DFT results

WSc7Si16 [C2], dopant pair: middle by r²SCAN → shortest W–W distance 4.767 angstrom